Compound  Case  Method  Remark  Result
a-HfO2 (6.7 OH/nm²)  H2O adsorbed on a full inhibitor layer of butanethiol (bound by BuSH + OH* → C4H9S* + H2O; 3.3 per nm²), 1.19 nm² surface unit cell  transition-state theory on rev-vdW-DF2//r2SCAN+rVV10  r2SCAN+rVV10 missed its lab check on layers' densities and losses; one patch of a glass that a learned potential made  activation energy of non-dissociative desorption at 250 °C (Arrhenius) 0.42 eV; log10(k_des/s⁻¹) for molecular desorption at 150 °C 11.1; log10(k_des/s⁻¹) for molecular desorption at 250 °C 12.1; log10(k_des/s⁻¹) for molecular desorption at 350 °C 12.7; log10(k_des/s⁻¹) for molecular desorption at 450 °C 13.1
wurtzite GaN with 25% Sc on the cation sublattice  (0001) thin film, +3% epitaxial strain, one Ga36Sc12N48 SQS supercell, lowest unconstrained path found for ferroelectric switching of 48 f.u.  DFT-LDA  not checked against measurements  switching barrier E_b 73.6 meV per formula unit
gas-phase reaction NbFCl4 → NbCl4 + F  -  a collision-limit estimate on ωB97M(2)//PBE0-D3(BJ)  not checked against measurements  log10 of an upper bound on the high-pressure rate constant in s⁻¹ at 200 °C -31.1; log10 of an upper bound on the high-pressure rate constant in s⁻¹ at 300 °C -22.7; log10 of an upper bound on the high-pressure rate constant in s⁻¹ at 400 °C -16.7
gaseous TiCl2(O2CH)  name: dichloro(formato)titanium  ωB97M-V//ωB97X-D3(BJ)  not checked against measurements  EA (adiabatic) 1.67 eV
amorphous phase of InGaZnO4 (270 K/ps quench)  O atom (bonded to 4 In; to 3 In without the defect; 3.07 Å from the defect) at an O vacancy holding one H (charge +1; as H on metal; the missing O was bonded to 1 In, 1 Ga and 2 Zn; nearest metals Zn at 1.6 Å, In at 2.2 Å, Zn at 2.6 Å, Ga at 3.1 Å and In at 3.4 Å)  HSE06 on r2SCAN geometries  such values missed their lab check; a learned potential made the glass; includes a lasting rearrangement of the glass  oxygen-17 quadrupolar coupling C_Q 3.25 MHz
gaseous GeCl2(PMe3)⁻  doublet, anion of: dichloro(trimethylphosphine)germanium  ωB97X-D3(BJ)  -  highest Hirshfeld atomic spin density on any Cl atom 0.06; net spin population on the trimethylphosphane ligand from Hirshfeld partitioning 0.15
SiF3⁻ + SiH3O channel of dissociative attachment to SiF3(OSiH3) in the gas phase  -  ωB97M-V//ωB97X-D3(BJ)  not checked against measurements  thermochemical threshold at 0 K 3.64 eV
asymmetric 44.4° grain boundary (1 -11 5)/(-1 -1 1) (Σ21) in fcc Al  -  PBEsol + Landauer transport  the same calculation in r2SCAN missed its lab check  AR 0.307 fΩ m²; R̄ (incident from (1 -11 5) grain) 31.9 %; R̄ (incident from (-1 -1 1) grain) 30.7 %; Landauer G/A 1.022 ×10¹⁵ S/m²